{"formula": "Ta2V3CN4", "sg": "I4/mmm", "case": "(110) surface, 4.2 Å film", "xc": "GGA-PBE", "E_vac − E_F [eV]": 3.02}